* Sn-substituted perovskite BaTiO3 (5 Sn on Ti sites per 8 formula units), one quasi-random cell, stress-free, space group Amm2, pseudocubic axes a ≤ b ≤ c: PBEsol on r2SCAN+rVV10 geometries (remark: this method missed its lab check) optical permittivity along a 5.16, optical permittivity along b 5.04, optical permittivity along c 5.04
* perovskite SrTiO3 with 4 Ba for Sr in 8 formula units, one quasi-random cell, (001) film at -1% biaxial strain, space group P42mc, pseudocubic axes a ≤ b: PBEsol on r2SCAN+rVV10 geometries (remark: this method missed its lab check; for one orientation of the dopants) optical permittivity along a 6.34, optical permittivity along b 6.34, optical permittivity along c 5.72
* 8-formula-unit perovskite BaTiO3 cell containing 2 Ta in place of Ti and 1 vacant Ba site, lowest-energy configuration found, zero stress, space group Cm, pseudocubic axes with a ≤ b ≤ c: DFT-PBEsol (remark: the same calculation in PBEsol on the r2SCAN+rVV10 structure missed its lab check) optical permittivity along a 5.90, optical permittivity along b 5.90, optical permittivity along c 5.74
* rutile TiO2 with 2 Ti replaced by Sc and 1 oxygen vacancy in a supercell of 8 formula units, lowest-energy configuration found, (110) film epitaxially strained to SnO2, space group Cm, axes of the ideal rutile cell with a ≤ b: PBEsol on r2SCAN+rVV10 geometries (remark: this method missed its lab check; for one orientation of the dopants) optical permittivity along a 5.77, optical permittivity along b 5.79, optical permittivity along c 6.46
* rutile TiO2 with 1 Ti replaced by Mg and 1 oxygen vacancy in a supercell of 12 formula units, stress-free Pm cell, most stable ordering found, in the frame of the ideal rutile cell with a ≤ b: DFT-PBEsol (remark: the same calculation in PBEsol on the r2SCAN+rVV10 structure missed its lab check) optical permittivity along a 6.40, optical permittivity along b 6.40, optical permittivity along c 7.46
* rutile phase of TiO2, (001) epi film at 50% of full lattice-matching strain to WO2, sp. gr. I-4, ideal rutile coordinates with a ≤ b: DFT-PBEsol (remark: the same calculation in PBEsol on the r2SCAN+rVV10 structure missed its lab check) optical permittivity along a 6.38, optical permittivity along b 6.38, optical permittivity along c 8.33
* anatase TiO2 with 2 Al for Ti and 1 O vacancy in 8 formula units, lowest arrangement found, (001) film at -2% biaxial strain, space group P1, the ideal anatase cell's axes a ≤ b: DFT (LDA) (remark: the same calculation in PBEsol on the r2SCAN+rVV10 structure missed its lab check; the anatase cell is partly reconstructed; functionals give different forms of the anatase cell) optical permittivity along a 5.99, optical permittivity along b 6.07, optical permittivity along c 5.94
* perovskite polymorph of LaScO3, (110) film, biaxial ε_∥ = -2%, SG Pnma, pc axes a ≤ b: PBEsol on r2SCAN+rVV10 geometries (remark: this method missed its lab check) optical permittivity along a 5.13, optical permittivity along b 5.13, optical permittivity along c 5.00
* rock-salt MgO supercell with 2 of its 16 Mg atoms replaced by Be, (111)-oriented film, +1% biaxial epitaxial strain, one SQS supercell, P1 symmetry, a_pc ≤ b_pc ≤ c_pc: DFT (LDA) (remark: the same calculation in PBEsol on the r2SCAN+rVV10 structure missed its lab check) optical permittivity along a 3.15, optical permittivity along b 3.15, optical permittivity along c 3.17
* Ce-substituted perovskite SrTiO3 (1 Ce on Ti sites per 8 formula units), stress-free, space group R3, pseudocubic axes a ≤ b ≤ c: DFT (LDA) (remark: the same calculation in PBEsol on the r2SCAN+rVV10 structure missed its lab check) optical permittivity along a 5.74, optical permittivity along b 5.74, optical permittivity along c 5.74
* perovskite BaTiO3 with 2 Sn for Ti in 8 formula units, one quasi-random cell, stress-free, space group Cm, pseudocubic axes a ≤ b ≤ c: DFT (LDA) (remark: the same calculation in PBEsol on the r2SCAN+rVV10 structure missed its lab check) optical permittivity along a 5.64, optical permittivity along b 5.64, optical permittivity along c 5.48
* rutile TiO2 with 1 Ti replaced by Pb and 1 oxygen vacancy in a supercell of 12 formula units, stress-free Pm cell, most stable ordering found, in the frame of the ideal rutile cell with a ≤ b: DFT (LDA) (remark: the same calculation in PBEsol on the r2SCAN+rVV10 structure missed its lab check; the rutile cell is partly reconstructed; the rutile cell can't hold a distortion that may lower it) optical permittivity along a 6.96, optical permittivity along b 6.96, optical permittivity along c 8.00